Simulation summary

dissociation of CCHCHCCHC* into CHCCHCHC* and C* on Si-terminated C49 TiSi2(021) (lattice parameters a < c < b) / optB88-vdW//rev-vdW-DF2 (remark: not checked against measurements) / reaction energy (each species adsorbed separately): -0.21 eV
the reaction Ru(EtCp)2* + O* → Ru(cyclo[C(CH2CH2)CHCHCHCH])(EtCp)* + OH* on Ru(10-11) / rev-vdW-DF2 / C-H distance in the transition state (breaking bond): 1.45 Å / H-O distance in the transition state (forming bond): 1.22 Å / magnitude of the transition state's imaginary frequency (rigid slab): 1432 cm-1 / net Bader charge on the adsorbate in the transition state: -0.96 e / zero-point correction to the forward barrier: -0.17 eV
gaseous InMe2(NH3)⁻, singlet, in loosely held pieces, anion of: amminedimethylindium / ωB97X-D3(BJ) / shortest In-C distance: 2.292 Å / In-N distance: 4.866 Å
thermal ALD of NiSi2 on Si-terminated NiSi2(111) from Ni(CO)4, then SiHCl3, then H2, doses: 10 Pa for 2 s then 100 Pa for 10 s then 100 Pa for 10 s, with 5 s purges / a mean-field microkinetic model on rev-vdW-DF2 (worse than guessing on published processes) (remark: this model missed its lab check; growth from the precursor alone may be false; the model has no sink for the precursor's carbon, so any that stays limits growth; saturation is unsure, as dense layers rebuild the surface; no growth of NiSi2; that may be false, as this functional puts deposition too far uphill; not yet steady) / net Ni growth per cycle (200 °C): 0.015 atoms/nm² / net Si growth per cycle (200 °C): 0.00 atoms/nm²
electron-induced dipolar dissociation of gaseous Ir(SiH3)(CO) into Ir(CO)⁺ and SiH3⁻ / B2GP-PLYP-D3(BJ)//ωB97X-D3(BJ) (remark: not checked against measurements; includes a large, rough spin-orbit shift) / thermochemical threshold energy at 0 K: 10.53 eV
amorphous InGaZnO4, Ga atom (bonded to 4 O; 2.66 Å from the defect) at an O vacancy (charge +2; the missing O was bonded to 1 In, 2 Ga and 1 Zn; nearest metals In at 2.3 Å, Zn at 2.3 Å, Ga at 2.4 Å, Ga at 2.7 Å and Ga at 2.9 Å) / r²SCAN (remark: not checked against measurements; a learned potential made the glass; includes a lasting rearrangement of the glass; without the cell's charged background, about 0.2 eV higher per unit of positive charge; with the core hole its sign may differ) / initial-state Ga 1s binding-energy shift (relative to its element's mean in the defect-free film): 0.13 eV / initial-state Ga 1s binding-energy shift (relative to the same atom without the defect): 0.19 eV
gaseous IrF2Cl2⁻, triplet, anion of: dichlorodifluoroiridium / ωB97X-D3(BJ) / Hirshfeld charge on the Ir atom: 0.23 e / Hirshfeld charge on each F atom: -0.26 e / Hirshfeld charge on each Cl atom: -0.36 e / Hirshfeld spin population on the Ir atom: 1.56 / Hirshfeld spin population on each F atom: 0.17 / Hirshfeld spin population on each Cl atom: 0.05
aqueous [TiF4(H2O)2], octahedral, singlet / B3LYP-D4/C-PCM with 12 explicit outer waters / mean bond length from Ti to F: 1.825 Å / mean bond length from Ti to water: 2.124 Å / number of hydrogen bonds donated to the outer waters: 4 / number of hydrogen bonds accepted from the outer waters: 1